r2SCAN+rVV10//rev-vdW-DF2 run on reaction Ir(EtCp)(cod)* + O* → Ir(cyclo[C(CH2CH2)CHCHCHCH])(cod)* + OH* on Ir(100), cod: 1,5-cyclooctadiene (remark: this method puts whole depositions too far uphill; an adsorbate's ring lies on the surface, and has nearly left its metal) finished: energy of reaction with all species adsorbed separately = -3.83 eV
HSE06 on r2SCAN+rVV10 geometries run on monoclinic Hf₀.₅Zr₀.₅O₂ (P21/c) alloyed with Sr and W at 3.12% and 3.12% of the metal sites, respectively, no applied stress, one SQS realization with cell contents Hf₁₅Zr₁₅SrWO₆₄ (remark: not checked against measurements) finished: top of the occupied states relative to that of the polar Pca2_1 phase, anion-aligned = -0.02 eV, conduction band edge relative to that of the polar Pca21 phase, with levels aligned at the anions = -0.17 eV
B3LYP-D4/C-PCM run on first transition state in the aqueous oxidation of the Ga-As bond of Ga(OH)₂(H₂O)-AsH₂ (a cluster model of GaAs) by H₂O₂, 6 further explicit waters, etchant at 1 mol/L, multistep oxidation; at this point: Ga-O forms, Ga-O breaks and 2 H transfers finished: internuclear distance of the scissile Ga–As bond to the leaving group = 2.436 Å, imaginary frequency magnitude = 584 1/cm, interatomic distance r(Ga-O) for the developing bond = 1.996 Å, ∠(incoming group···central atom–leaving group) = 99 deg
r2SCAN ΔSCF run on diamond-cubic Ge in Fd-3m, C on Ge's site next to Ga on Ge's site, at the measured lattice, charge -1, atom: C with 3 Ge at 2.07 to 2.08 Å and 1 Ga at 2.09 Å, part of the defect (remark: such values missed their lab check; one k-point can split like atoms by about 0.3 eV) finished: C 1s core-level binding energy shift relative to substitutional C on the Ge site in charge state 0 = -0.56 eV, initial-state component of the C 1s XPS chemical shift, referenced to carbon substituting for germanium in the 0 charge state = -0.61 eV, final-state screening term in ΔE_B(C 1s) relative to C_Ge(q = 0) = 0.05 eV